Within DFT-r2SCAN, Sr3AgSbO6 in R-3c is found to have an O quadrupolar coupling constant CQ (absolute value) of 4.12 MHz and a highest O NQR frequency of 1.19 MHz.
Within DFT-r2SCAN, Rb2GeTe3O12 in R-3m is found to have a Ge quadrupolar coupling constant CQ (absolute value) of 4.15 MHz, a highest Ge NQR frequency of 0.691 MHz, a tellurium electric field gradient (Vzz) of -16.4 ×10²¹ V/m² and an asymmetry parameter η of the Te EFG tensor of 0.19.
Within DFT-r2SCAN, MgCuZn3 in Cmcm is found to have a Cu quadrupolar coupling constant CQ (absolute value) of 16.7 MHz and a highest Cu NQR frequency of 9.37 MHz.
Within r²SCAN+rVV10, C6H8BrNO in P21/c is found to have a N quadrupolar coupling constant CQ (absolute value) of 1.19 MHz, a highest N NQR frequency of 0.953 MHz, a bromine electric field gradient (Vzz) of 6.04 ×10²¹ V/m², an asymmetry parameter η of the Br EFG tensor of 0.59, a Br quadrupolar coupling constant CQ (absolute value) of 45.1 MHz and a highest Br NQR frequency of 23.8 MHz.
Within DFT-r2SCAN, Lu3Au3Sb4 in I-43d is found to have a Sb quadrupolar coupling constant CQ (absolute value) of 298 MHz and a highest Sb NQR frequency of 89.3 MHz.
Within DFT-r2SCAN, LiSrNb2O6F in I-4m2 is found to have a Sr quadrupolar coupling constant CQ (absolute value) of 19.3 MHz, a highest Sr NQR frequency of 3.22 MHz, a niobium electric field gradient (Vzz) of 6.24 ×10²¹ V/m², an asymmetry parameter η of the Nb EFG tensor of 0.09, a Nb quadrupolar coupling constant CQ (absolute value) of 48.3 MHz and a highest Nb NQR frequency of 8.04 MHz.
Y4CoAl in F-43m was studied in DFT-r2SCAN, where its Al quadrupolar coupling constant CQ (absolute value) equals 3.80 MHz and its highest Al NQR frequency equals 1.14 MHz.
Within DFT-r2SCAN, BaAg3Zn2 in Cmcm is found to have a Zn quadrupolar coupling constant CQ (absolute value) of 3.83 MHz and a highest Zn NQR frequency of 1.05 MHz.
Within DFT-r2SCAN, Ca6Ge2O in P21/c is found to have an O quadrupolar coupling constant CQ (absolute value) of 0.300 MHz and a highest O NQR frequency of 0.082 MHz.
Ti4NbNi4P4 in I4/m was studied in DFT-r2SCAN, where its Nb quadrupolar coupling constant CQ (absolute value) equals 12.6 MHz, its highest Nb NQR frequency equals 2.09 MHz, its nickel electric field gradient (Vzz) equals 2.69 ×10²¹ V/m², its asymmetry parameter η of the Ni EFG tensor equals 0.17, its Ni quadrupolar coupling constant CQ (absolute value) equals 10.5 MHz and its highest Ni NQR frequency equals 5.29 MHz.
Within r²SCAN+U, SrAcCrO4 in I4mm is found to have a Cr quadrupolar coupling constant CQ (absolute value) of 10.4 MHz, a highest Cr NQR frequency of 5.18 MHz, an actinium electric field gradient (Vzz) of -23.0 ×10²¹ V/m² and an asymmetry parameter η of the Ac EFG tensor of 0.00.
Within r²SCAN+U+rVV10, C4H8N2NiO6 in P2_1/c is found to have a Ni quadrupolar coupling constant CQ (absolute value) of 7.54 MHz and a highest Ni NQR frequency of 3.94 MHz.
Within DFT-r2SCAN, SrHClF2 in P2_1/m is found to have a H quadrupolar coupling constant CQ (absolute value) of 0.114 MHz, a highest H NQR frequency of 0.085 MHz, a chlorine electric field gradient (Vzz) of 2.24 ×10²¹ V/m², an asymmetry parameter η of the Cl EFG tensor of 0.49, a Cl quadrupolar coupling constant CQ (absolute value) of 4.43 MHz and a highest Cl NQR frequency of 2.30 MHz.
C10H17NO3S in P-1 was studied in r²SCAN+rVV10, where its S quadrupolar coupling constant CQ (absolute value) equals 1.50 MHz and its highest S NQR frequency equals 0.751 MHz.
Within r²SCAN+rVV10, MnAlTe4 in P2/m is found to have an Al quadrupolar coupling constant CQ (absolute value) of 0.615 MHz and a highest Al NQR frequency of 0.183 MHz.
Within r²SCAN+rVV10, C16H12N2OS in P-1 is found to have a S quadrupolar coupling constant CQ (absolute value) of 39.9 MHz and a highest S NQR frequency of 21.9 MHz.
KDyMnSe3 in Cmcm was studied in r²SCAN+rVV10, where its Mn quadrupolar coupling constant CQ (absolute value) equals 24.7 MHz and its highest Mn NQR frequency equals 7.42 MHz.
Within DFT-r2SCAN, Zr2Mn3Sn in P6_3/mmc is found to have a Mn quadrupolar coupling constant CQ (absolute value) of 20.7 MHz, a highest Mn NQR frequency of 5.86 MHz, a tin electric field gradient (Vzz) of -4.12 ×10²¹ V/m² and an asymmetry parameter η of the Sn EFG tensor of 0.25.
Within DFT-r2SCAN, ZrNbW6 in P4/mmm is found to have a Nb quadrupolar coupling constant CQ (absolute value) of 5.33 MHz and a highest Nb NQR frequency of 0.889 MHz.
Within r²SCAN+rVV10, K2NaYCl6 in P2_1/c is found to have a Na quadrupolar coupling constant CQ (absolute value) of 0.396 MHz, a highest Na NQR frequency of 0.228 MHz, an yttrium electric field gradient (Vzz) of 0.66 ×10²¹ V/m² and an asymmetry parameter η of the Y EFG tensor of 0.93.
Ti2Pt2GaAl in P-6m2 was studied in DFT-r2SCAN, where its Ga quadrupolar coupling constant CQ (absolute value) equals 39.5 MHz, its highest Ga NQR frequency equals 19.7 MHz, its aluminum electric field gradient (Vzz) equals 3.18 ×10²¹ V/m², its asymmetry parameter η of the Al EFG tensor equals 0.00, its Al quadrupolar coupling constant CQ (absolute value) equals 11.3 MHz and its highest Al NQR frequency equals 3.38 MHz.
CrBAsO in Pmc2_1 was studied in DFT-r2SCAN, where its B quadrupolar coupling constant CQ (absolute value) equals 0.656 MHz, its highest B NQR frequency equals 0.346 MHz, its arsenic electric field gradient (Vzz) equals 17.7 ×10²¹ V/m², its asymmetry parameter η of the As EFG tensor equals 0.42, its As quadrupolar coupling constant CQ (absolute value) equals 133 MHz and its highest As NQR frequency equals 68.4 MHz.
Within DFT-r2SCAN, Zr2N in P-3m1 is found to have a N quadrupolar coupling constant CQ (absolute value) of 0.148 MHz and a highest N NQR frequency of 0.111 MHz.
LaPdAu11 in C2/m was studied in DFT-r2SCAN, where its Pd quadrupolar coupling constant CQ (absolute value) equals 101 MHz and its highest Pd NQR frequency equals 29.6 MHz.
Within DFT-r2SCAN, MgHf in P4/nmm is found to have a Hf quadrupolar coupling constant CQ (absolute value) of 208 MHz and a highest Hf NQR frequency of 44.6 MHz.
VCu2Au3 in P4/mmm was studied in DFT-r2SCAN, where its Cu quadrupolar coupling constant CQ (absolute value) equals 3.36 MHz and its highest Cu NQR frequency equals 1.68 MHz.
Within DFT-r2SCAN, TiV2Mo6 in C2/m is found to have a V quadrupolar coupling constant CQ (absolute value) of 0.766 MHz and a highest V NQR frequency of 0.151 MHz.
Within DFT-r2SCAN, Ca2Pd2In in C2/c is found to have an In quadrupolar coupling constant CQ (absolute value) of 129 MHz and a highest In NQR frequency of 21.5 MHz.
Within r²SCAN+rVV10, C6H6ClO2PSn in P-1 is found to have a Cl quadrupolar coupling constant CQ (absolute value) of 18.9 MHz and a highest Cl NQR frequency of 9.50 MHz.
NaMg2CoH8 in P-3m1 was studied in DFT-r2SCAN, where its Mg quadrupolar coupling constant CQ (absolute value) equals 8.91 MHz, its highest Mg NQR frequency equals 2.67 MHz, its cobalt electric field gradient (Vzz) equals -0.18 ×10²¹ V/m², its asymmetry parameter η of the Co EFG tensor equals 0.00, its Co quadrupolar coupling constant CQ (absolute value) equals 1.83 MHz and its highest Co NQR frequency equals 0.392 MHz.
Within DFT-r2SCAN, NaCu4As2 in R-3m is found to have an As quadrupolar coupling constant CQ (absolute value) of 30.8 MHz and a highest As NQR frequency of 15.4 MHz.
Within r²SCAN+U, MnTi2(PO4)3 in R-3c is found to have a Ti quadrupolar coupling constant CQ (absolute value) of 26.5 MHz, a highest Ti NQR frequency of 5.69 MHz, a phosphorus electric field gradient (Vzz) of 0.85 ×10²¹ V/m² and an asymmetry parameter η of the P EFG tensor of 0.75.